{"compound": "pair of neutral N and Ni atoms in vacuum", "system": "lowest state identified, atoms colliding head-on, vs. initial relative kinetic energy", "method": "scalar-relativistic PBE0", "remark": "not checked against measurements", "minimum interatomic separation R_min in a collision at 1000 eV [angstrom]": 0.3645, "minimum interatomic separation R_min in a collision at 3000 eV [angstrom]": 0.226}
{"compound": "Hf(NMe2)4 adsorbed on bare bixbyite In2O3(111)", "system": "non-dissociative adsorption, θ = 0.56 nm⁻²", "method": "r2SCAN+rVV10", "surface distortion energy [eV]": 0.51, "E(adsorbate in adsorbed geometry) − E(relaxed free adsorbate) [eV]": 1.47, "interaction energy of the strained adsorbate and surface in the distortion/interaction analysis [eV]": -5.34, "nonlocal dispersion contribution to the adsorption energy [eV]": -1.06}
{"compound": "3C-SiC (F-43m) with N on 0.926% of the Si sites (4.5×10²⁰ cm⁻³)", "system": "periodic array of neutral dopants, at the undoped r2SCAN lattice, site symmetry 3m, no spin-orbit coupling", "method": "TASK on r2SCAN geometries", "remark": "not checked against measurements; one dopant per cell can't show mixed charge states", "number of free charge carriers in the host bands per impurity atom": 0.00}
{"compound": "cubic InSb", "space_group": "F-43m", "system": "calcium replacing indium at the intrinsic stacking fault on the (111) plane, in the q = -1 charge state", "method": "PBEsol on rescaled r2SCAN geometries (VASP)", "remark": "not checked against measurements; uncertain by about 0.005 eV from the potential step across the fault", "dopant segregation energy at the site closest to the fault plane, taken from the side of the polar fault with the lower dopant energy, negative values meaning segregation is favored [eV]": -0.088}
{"compound": "θ-Al2O3", "system": "aluminum–oxygen divacancy, charge +2, spin 3/2, on the Al site with 4 O at a mean 1.77 Å and the O site with 3 Al at a mean 1.83 Å, about Cs symmetry, nucleus: O with 3 Al at 1.80 to 1.94 Å, 2.98 Å from the atom with the most spin, mean of 2 alike", "method": "r2SCAN on HSE06 geometries", "remark": "the ground state is unsure", "oxygen-17 quadrupole coupling constant (QCC) [MHz]": -6.20, "site spin magnetisation (Voronoi-cell integration) [electrons]": 0.462}
{"compound": "diamond cubic Si", "system": "iridium interstitial defect, charge 0, spin 1/2, about Cs symmetry, nucleus: Si with 1 Ir at 2.33 Å and 4 Si at 2.33 to 2.60 Å, with the most spin", "method": "PBEsol on HSE06 geometries", "remark": "the isotropic part lacks core polarization", "isotropic hyperfine interaction with the ²⁹Si nucleus [MHz]": -16.3, "silicon-29 dipolar hyperfine coupling constant (A∥ − A_iso)/2 [MHz]": -15.7}
{"compound": "wurtzite AlN with Zn on 16.7% of the cation sites and Ge on 16.7% of the cation sites", "system": "stress-free, one quasi-random Al32Zn8Ge8N48 cell", "method": "r2SCAN+rVV10", "mean Z*_⊥(Al), perpendicular to c [e]": 2.59, "mean c-axis Born effective charge of Al [e]": 2.72, "mean Z*_⊥(Zn), perpendicular to c [e]": 1.81, "mean c-axis Born effective charge of Zn [e]": 1.94, "mean Z*_⊥(Ge), perpendicular to c [e]": 3.07, "mean c-axis Born effective charge of Ge [e]": 3.21}
{"compound": "gaseous FeCpCl(CO)2", "system": "name: dicarbonylchloro(cyclopentadienyl)iron", "method": "binary-encounter-Bethe (BEB) theory on Hartree-Fock orbitals with an ωB97M-V threshold", "remark": "not checked against measurements; Hartree-Fock's electronic state may differ from DFT's", "total EI cross section (8 eV) [Å²]": 0.0222, "total EI cross section (10 eV) [Å²]": 0.824, "total EI cross section (12 eV) [Å²]": 1.91, "total EI cross section (15 eV) [Å²]": 3.81, "total EI cross section (20 eV) [Å²]": 7.42, "total EI cross section (30 eV) [Å²]": 13.7}
{"compound": "reaction (EtCp)* → cyclo[C(CHCH3)CHCHCHCH]* + H* on Ru/Si-terminated CsCl-type RuSi(110)", "method": "harmonic transition-state theory on optB88-vdW//rev-vdW-DF2", "remark": "the same calculation in rev-vdW-DF2 missed its lab check on barriers", "log10 k_fwd (s⁻¹) at 200 °C": 8.9, "log10 k_fwd (s⁻¹) at 300 °C": 9.7, "log10 k_fwd (s⁻¹) at 400 °C": 10.3, "base-10 logarithm of the per-site reverse rate constant in s⁻¹ at 300 °C and unit coverages": 10.3}
{"compound": "monoclinic HfO2", "system": "defect pair of a hydrogen interstitial defect and a hydrogen interstitial defect, net magnetization 0 μB (q = +2), 1 μB (q = +1)", "method": "HISS", "remark": "one charge is never the lowest (negative U); the pair isn't bound at some charges; from an extrapolated curve; such barriers missed their lab check, and real ones can be far lower", "electron capture barrier E_b (classical, CCD, initial charge state q = +2) [eV]": 0.04, "Marcus-theory energy barrier to electron capture, initial charge +2 [eV]": 0.06}
{"compound": "the gas-phase reaction GeMe3(SH) → GeMe3 + SH", "method": "a collision-limit estimate on PBE0-D3(BJ)", "remark": "not checked against measurements", "log10 of an upper bound on the high-pressure rate constant in s⁻¹ at 200 °C": -20.7, "log10 of an upper bound on the high-pressure rate constant in s⁻¹ at 300 °C": -14.1, "log10 of an upper bound on the high-pressure rate constant in s⁻¹ at 400 °C": -9.4}
{"compound": "gas-phase dissociative ionization e⁻ + HNEtMe → NEtMe⁺ (rearranged) + H + 2 e⁻", "system": "parent molecule: ethylmethylamine", "method": "ωB97M-V//ωB97X-D3(BJ)", "0 K thermochemical limit for the reaction [eV]": 9.10}
{"compound": "bare TiN(100)", "system": "reaction [C4H10N]* + MoCl5 → Cl* + [C4H10N]MoCl4 at a full inhibitor layer of butylamine (bound by BuNH2 → C4H10N* + ½ H2; 5.6 per nm²), 1.78 nm² cell, gas at 10 Pa", "method": "transition-state theory on r2SCAN+rVV10", "remark": "not checked against measurements; from a constrained structure, not a true saddle; in the adsorbed product the ligand only bridges to the surface; the adsorbed precursor is ionized, so this holds only at about one per cell; the separated products may be too high; the top may be a constrained point on the way into the layer; with estimated vibrations", "log₁₀ of the net reaction rate per surface site (s⁻¹) at 250 °C, side reactions ignored": 4.1, "log₁₀ of the net reaction rate per surface site (s⁻¹) at 400 °C, side reactions ignored": 4.1, "log₁₀ of the net reaction rate per surface site (s⁻¹) at 550 °C, side reactions ignored": 4.0}
{"compound": "the reaction Ti(C6H6)2* → Ti(C6H6)* + C6H6* on Si-terminated C54-TiSi2(111)", "method": "r2SCAN+rVV10//rev-vdW-DF2", "remark": "the same calculation in rev-vdW-DF2 missed its lab check; the saddle is mainly another motion than the bond's breaking", "energy barrier for the surface reaction from the adsorbed initial state [eV]": 0.65, "E_a,app (from the gas-phase reactant) [eV]": -0.51}
{"compound": "fluorinated anatase TiO2(101), with 5.2 terminal F and 5.2 bridging F per nm²", "system": "etch step *TiF2 + *O + HF(g) + HF(g) → *TiF2-F + *O-H + HF(g) (HF splitting its H-F bond over TiF2 and O, with a second HF as the proton's relay), 1.16 nm² slab model", "method": "r2SCAN+rVV10", "slab valence band maximum (VBM) including surface states, relative to vacuum, before reaction [eV]": -9.69, "vacuum-aligned LUMO level of the starting slab [eV]": -6.76, "change Δp in the outward component of the cell's electric dipole moment from the starting surface to the activated complex [e Å]": 0.02}
{"compound": "tungstenite (WS2)", "space_group": "P6_3/mmc", "system": "cobalt-for-tungsten substitution", "method": "r2SCAN+rVV10", "number of unpaired electrons (q = -2)": 5, "Co site-projected magnetic moment inside the PAW augmentation sphere, defect charge -2 [Bohr magnetons]": 2.44}